optB88-vdW gives Bi<sub>2</sub>O<sub>7</sub>Si<sub>2</sub> (Fd-3m, No. 227) a volume of 11 Å³/atom.